Q: What does rev-vdW-DF2 give for solid Fe(C5Me5)(C4H4N) (C4H4N has SMILES c1cc[n-]c1) (molecular crystal, space group P21/c, 4 formula units per primitive cell, an ordered model of a disordered crystal) (remark: this method missed its lab check on differences between like compounds; melting and decomposition are ignored; this method overstates metal-organics' vapor pressures, on average over tenfold; this functional's sublimation energies depend on the pseudopotentials)?
A: The log10 of the vapor pressure in Pa (25 °C) is -0.8, the log10 of the vapor pressure in Pa (50 °C) is 0.5, the log10 of the vapor pressure in Pa (100 °C) is 2.6, the log10 of the vapor pressure in Pa (150 °C) is 4.1 and the sublimation temperature at a vapor pressure of 1 Torr is 361 K.

Q: What does RPBE//rev-vdW-DF2 give for the reaction TiCl4* → TiCl3* + Cl* on Al-terminated γ-TiAl(110) precovered with 8.8 Cl per nm² (1.37 nm² cell) (remark: the surface itself rearranges; the layer has a lower arrangement that the search missed; the layer rearranges into a higher form than its reference, and a lower one may exist; the search may have missed a lower arrangement of the layer; may include a further rebuilding of the surface; the layer is metastable; only an estimate, as no saddle converged; the reactant is unbound in this method, so this means little)?
A: The activation barrier from the adsorbed reactant is 3.95 eV.

Task: estimate the r2SCAN+rVV10 result for a surface Ti atom (bonded to H and 5 N, and to Si of the adsorbate; 0.1 Å below the adsorbate-free surface's top heavy atom) beside intact adsorbed SiH3 on bare TiN(100) (coverage 0.86 per nm²).
Answer: bond length Ti-H 2.06 Å, shortest bond length Ti-N 2.07 Å, longest bond length Ti-N 2.13 Å and bond length Ti-Si (to the adsorbate) 3.03 Å

Q: What does HISS give for the oxygen vacancy with an added nitrogen atom near the interface of amorphous SiO2 deposited on β-Ga2O3(-201) (1.0 Å into the β-Ga2O3 from interface 1) (remark: one site in one model; not checked against measurements)?
A: The passivation reaction energy (negative if exothermic) exchanging atoms with N2 molecules (Fermi level at mid-gap of β-Ga2O3) is 1.91 eV and the passivation reaction energy (negative if exothermic) from NH3, releasing 3/2 H2 (Fermi level at mid-gap of β-Ga2O3) is 3.14 eV.

Q: What does DFT (PBEsol) give for an NbOI2-type monolayer of TaOClBr (Cl above, Br below) (in a form with no polar shift, on the polar form's lattice) (remark: not checked against measurements; it has no polar well)?
A: The energy relative to the polar form is 0.01 meV per 8-atom cell.

Task: estimate the harmonic transition-state theory on RPBE//rev-vdW-DF2 result for the reaction SiH3CH3* → SiH2CH3* + H* on Si-terminated CoSi2(111) precovered with 1.3 iPr-amd per nm² (1.49 nm² cell, iPr-amd: N,N'-diisopropylacetamidinate).
Answer: log10 of the backward rate constant in s⁻¹ (300 °C, per site at unit coverages) 0.6 and log10 of the reaction probability per collision from the gas (300 °C, if the layer doesn't block it) -19.6

Task: estimate the HSE06 on r2SCAN geometries result for an O atom (bonded to 2 Ga and 1 Zn at 1.85 to 2.02 Å) in amorphous Ga-Zn oxide (Ga:Zn = 1:2) (defect-free, quenched sample 5) (remark: such values missed their lab check; a learned potential made the glass).
Answer: quadrupole coupling C_Q of ¹⁷O -4.38 MHz

Task: estimate the r2SCAN+rVV10 result for the etch step (*N)3Si(NH2) + HCl(g) → (*N)3SiCl + NH3(g) (HCl replacing NH2) on β-Si3N4(10-10) (NH2: 4.5 nm⁻², NH: 4.5 nm⁻²) (1.32 nm² cell) (remark: this method missed its lab check on barriers; a higher saddle may lie on the way; a lower path may exist; the saddle covers only a later part of the step).
Answer: transition-state energy (relative to the separated reactants) -0.15 eV

Q: What does DFT (r2SCAN) give for the Cu-Sn compound Cu3Sn in Pmmn (D0a structure, axes b < c < a, in shear on (001) along [010], other stresses relaxed)?
A: The distance between the Cu-Cu neighbours that the load stretches most (at 12.8% shear strain) is 2.913 Å, the distance between the Cu-Cu neighbours that the load stretches most (at 14% shear strain) is 2.964 Å and the distance between the Cu-Cu neighbours that the load stretches most (at 17.5% shear strain) is 3.490 Å.

Q: What does LDA on r2SCAN+rVV10 geometries give for an isolated slab with 6 metal-atom layers built from bulk P21/c Hf0.5Zr0.5O2 in the (111) orientation (Hf and Zr in alternate planes, bare, doped with 1 Sr for Hf and 1 O vacancy per 49 Å² cell, dopants in the middle layers) (remark: not checked against measurements)?
A: The solution energy (taking up rock-salt SrO and giving off monoclinic HfO2) is 1.461 eV per Sr and the magnitude of the change on doping in the vacuum-level step is 0.31 eV.

Q: What does harmonic transition-state theory on rev-vdW-DF2 give for the reaction Rh(C2H4)2* → Rh(C2H4)* + C2H4* on Al/Rh-terminated RhAl(110) precovered with 5.9 AlCl per nm² (1.01 nm² cell) (remark: this method missed its lab check on clean surfaces' barriers; an adsorbed state may be short-lived; the barrier may be too high, as the path starts above the reactants' lowest state; the layer rearranges into a higher form than its reference, and a lower one may exist; the barrier may be too low, as DFT didn't follow the whole path)?
A: The log10 of the backward rate constant in s⁻¹ (300 °C, per site at unit coverages) is -17.3.

Q: What does DFT (r2SCAN) give for S on the Si site at the tetragonal MoSi2(110)/N-terminated wurtzite AlN(000-1) coincidence interface (substituting for Si 0.8 Å from the interface plane, one solute atom per 0.71 nm², matched at 4:9 surface cells, rotated by 0.1°, AlN strained by -2.8% and -3.1%) (remark: not checked against measurements; an idealized interface, with no sites tried inside the AlN)?
A: The segregation energy from a substitutional site in bulk MoSi2 (negative if bound) is -1.20 eV.

Task: estimate the r2SCAN on r2SCAN+rVV10 geometries result for an isolated slab with 6 metal-atom layers built from bulk P21/c ZrO2 in the (001) orientation (2×1 cell, bare, doped with 2 La for Zr and 1 O vacancy per 54 Å² cell, dopants in the outermost cation layer) (remark: the same calculation in r2SCAN+rVV10 missed its lab check; includes a lasting rearrangement of the host; the doped film is only metastable with the dopants in the middle).
Answer: segregation energy from the film's middle (negative if favorable) -1.036 eV per La

Task: estimate the PBEsol on r2SCAN geometries result for Ge on Mo's site in amorphous Mo2C (mean over sites) (remark: not checked against measurements; a learned potential made the glass).
Answer: substitution energy (against bulk Ge and bulk Mo) 0.36 eV

Q: What does r2SCAN+rVV10 give for the reaction Mg-O + H2 → Mg-H + H-O of one molecule with one Mg-O bond in MgSiO3 glass (at one 2.01 Å bond picked for a low transition state, with the attacked Mg bonded to 4 O, and the leaving O to 1 Si and 3 Mg at angles of 88°, 91° and 122° to the bond, at the transition state) (remark: a learned potential made the glass; other bonds change too; a higher saddle may lie on the way)?
A: The Bader charge of the attacked Mg is 1.68 e, the Bader charge of the leaving O is -1.51 e, the Bader charge of the molecule's attacking H is -0.76 e and the Bader charge of the transferred H is 0.63 e.

Task: estimate the hybrid DFT (HSE06) result for P on Si's site next to Zr on Si's site in alpha-quartz SiO2 in P3221 (charge 0, spin 1/2, about C1 symmetry, nucleus: O with 1 Si at 1.63 Å and 1 P at 1.64 Å, 1.64 Å from the atom with the most spin) (remark: this charge is never the stable one).
Answer: net p spin on the atom (in its PAW sphere) 0.100 electrons